Computed values

ordered CdS<sub>0.5</sub>Te<sub>0.5</sub> (Pmn2<sub>1</sub>) by r²SCAN+rVV10 -> density 5.431 g/cm³, mean distance to the nearest neighbour 2.605 Å, lattice constant a 4.374 Å, lattice constant b 8.786 Å, lattice constant c 6.118 Å, mean distance from the Cd site to its 3 nearest neighbours 2.637 Å
Sc2SeP (P63/mmc) by DFT (r2SCAN) -> density 4.220 g/cm³, mean distance to the nearest neighbour 2.653 Å, lattice constant a 3.773 Å, lattice constant c 12.76 Å, mean distance from the P site to its 6 nearest neighbours 2.604 Å
FeGe<sub>2</sub> (Fmmm) by DFT-PBEsol -> density 8.101 g/cm³, mean distance to the nearest neighbour 2.486 Å, lattice constant a 4.872 Å, lattice constant b 8.219 Å, lattice constant c 8.235 Å, mean distance from the Ge site to its 15 nearest neighbours 2.865 Å [experiment: FeGe2 (tetragonal, I4/mcm): density = 7.7 g/cm³]
NbVMo<sub>2</sub>Se<sub>8</sub> (Pmm2) by r²SCAN+D3(BJ) -> density 6.448 g/cm³, mean distance to the nearest neighbour 2.522 Å, lattice constant a 3.346 Å, lattice constant b 12.79 Å, lattice constant c 5.823 Å, mean distance from the V site to its 6 nearest neighbours 2.497 Å
TiOsGa2 (F-43m) by DFT (r2SCAN) -> density 10.78 g/cm³, mean distance to the nearest neighbour 2.663 Å, lattice constant a 6.150 Å, mean distance from the Ga site to its 8 nearest neighbours 2.663 Å
NaLa<sub>2</sub>TaS<sub>3</sub>O<sub>3</sub> (Pc) by DFT (r2SCAN) -> density 5.299 g/cm³, mean distance to the nearest neighbour 2.254 Å, lattice constant a 6.149 Å, lattice constant b 7.089 Å, lattice constant c 10.72 Å, β of the conventional cell 122.9 °
La<sub>2</sub>SbTe (R-3m) by DFT (r2SCAN) -> density 6.283 g/cm³, mean distance to the nearest neighbour 3.247 Å, lattice constant a 4.618 Å, lattice constant c 22.63 Å, mean distance from the Sb site to its 6 nearest neighbours 3.227 Å
InGa<sub>2</sub>NAs<sub>2</sub> (Cm) by DFT (r2SCAN) -> density 5.824 g/cm³, mean distance to the nearest neighbour 2.180 Å, lattice constant a 12.77 Å, lattice constant b 3.804 Å, lattice constant c 5.370 Å, β of the conventional cell 113.9 °